Within DFT (r2SCAN), ZrTi₂N₂O (No. 107) (biaxial ε_∥ = +1%, (100) plane) is found to have a density of states within about 0.2 eV of the Fermi energy of 0.481 states/eV per atom, a strain energy of 2.641 meV atom⁻¹ and an avg. in-plane stress (+ = tension) of 3.922 GPa.

Within LDA (VWN), InGaAsBi (No. 25) (remark: doubtful) is found to have a density of states within about 0.2 eV of the Fermi energy of 0.094 states/eV per atom.

FeNbTe₃ (No. 11) (ferromagnetic) was studied in r2SCAN+rVV10, where its density of states within about 0.2 eV of the Fermi energy equals 0.414 states/eV per atom, its spin polarization ratio near the Fermi energy equals -19.25 % and its maximum site-projected spin moment equals 2.585 Bohr magnetons.

A nanosheet of TiSnSe₄ was studied in rSCAN, where its density of states within about 0.2 eV of the Fermi energy equals 0.192 states/eV per atom.

Within DFT (PBEsol), RuCoPtNi (No. 47) is found to have a density of states within about 0.2 eV of the Fermi energy of 1.558 states/eV per atom, a ⟨v_F⟩ of 2.745 10⁵ m/s, a spin polarization ratio near the Fermi energy of -6.89 % and a maximum site-projected spin moment of 1.536 Bohr magnetons.

hexagonal close-packed Ir (biaxial ε_∥ = -2%, (0001) plane) was studied in DFT (LDA), where its density of states within about 0.2 eV of the Fermi energy equals 1.044 states/eV per atom, its strain energy equals 26.40 meV atom⁻¹ and its avg. in-plane stress (+ = tension) equals -15.76 GPa.

HfWTi₂Si₄ (No. 6) was studied in LAK, where its density of states within about 0.2 eV of the Fermi energy equals 0.469 states/eV per atom.

Within DFT (PBEsol), SrTaP2Cl (Ima2) is found to have a density of states within about 0.2 eV of the Fermi energy of 0.186 states/eV per atom.